DFT results

With DFT (PBEsol), we obtain for Cu₃AuAg₂Zn₈ [Pm] a N(E) within ~0.4 eV of EF of 0.236 states/eV per atom.
Calculations on ordered CuCoCl₃I₀.₅Br₀.₅ [P1] with MACE-MPA-0 (machine-learned potential) yield a B0 of 6 GPa.
With hybrid DFT (HSE06), we obtain for the (001) surface of Sc2As [P4/nmm] (14.8 Å film) (remark: doubtful: it includes the strain energy of another functional's geometry) a specific surface energy of 1.2 J m-2.
Calculations on a neutral H interstitial in Ba3Pd4Au4 [I-42m] (33-atom cell) with DFT (PBEsol) yield a N(E) within ~0.4 eV of EF of 0.220 states/eV per atom.
Calculations on Mg₂AgAlS₄ (100) [I-42m] (film thickness 11.3 Å) with PBEsol+D3(BJ) yield an electron affinity of 4.5 eV.
Calculations on Br substituting for O (next to 1 V) in ZrV2O7 [Pa-3] (1 in 28) with vdW-DF-cx (remark: doubtful: it includes the strain energy of another functional's geometry) yield a substitution energy E_sub of 2.7 eV.
Calculations on copper at the cadmium position (site 3 of 4) in Cd₄HgZnSe₆ [P3m1] (1 of 16 replaced) with hybrid DFT (HSE06) (remark: doubtful: a missing or small moment may come from starting with too little spin, or none) yield a calculated widest band gap in the vicinity of the Fermi level of 0.934 eV, a calculated occupied-unoccupied gap of 0.000 eV, a total magnetization of the cell of 0.000 μB and a largest on-site spin moment of 0.000 μB.
Calculations on Y₃Zn₂Al₃ (010) [Cmcm] (film thickness 10.5 Å) with DFT (r2SCAN) yield a specific surface energy of 1.0 J m-2.
Calculations on Co₂ZrSi₂ [I4/mmm] with hybrid DFT (HSE06) yield a calculated Eg of 0.0 eV.
With WC, we obtain for ordered Na₀.₈Li₀.₂I (001) [Immm] (film thickness 11.2 Å) a calculated minimum vertical band gap of 3.318 eV.
With DFT (PBEsol), we obtain for Zr₄Ti₃N₇ [P-1] a N(E) within ~0.4 eV of EF of 0.370 states/eV per atom.
With DFT (r2SCAN), we obtain for a neutral O interstitial in LiPdH [P4/mmm] (48-atom cell) a N(E) within ~0.4 eV of EF of 0.134 states/eV per atom.
Calculations on selenium at the iodine position (site 2 of 5) in cadmium diiodide (CdI₂) [P-3m1] (1 of 30 replaced) with r²SCAN+D3(BJ) yield a total magnetization of the cell of 1 μB and a largest on-site spin moment of 0.565 μB.
With DD-RSH-CAM, we obtain for bismuth at the tellurium position (site 1 of 3) in Sr₆SeTe₅ [C2/m] (1 of 15 replaced) a calculated occupied-unoccupied gap of 1.188 eV, a total magnetization of the cell of 1 μB and a largest on-site spin moment of 0.357 μB.
Calculations on Ti₄Mo₃ (10-11) [R-3m] (film thickness 11.3 Å) with vdW-DF3-opt1 (remark: doubtful: it includes the strain energy of another functional's geometry) yield a specific surface energy of 2.4 J m-2.
Calculations on Ga₆AlP₇ [R3m] with r²SCAN+SOC yield a calculated widest band gap in the vicinity of the Fermi level of 1.833 eV and a calculated occupied-unoccupied gap of 1.833 eV.